Computed values

cubic perovskite RbCdF3, cell parameters taken from KCdF3
functional: BLYP
remark: without LO-TO splitting
highest-frequency Γ mode without LO–TO splitting: 408 1/cm

BiGaO3 [P6_3/mmc]
functional: DFT (PBE)
total (electronic + ionic) dielectric constant: 41.2

PtPdNi2 [I-4m2]
functional: EAM (force field)
volume: 12.8 Å³/atom

ThRu3Si2 [P6/mmm]
functional: DFT (r2SCAN)
electronic density of states near the Fermi level (within about 0.2 eV): 0.544 states/eV per atom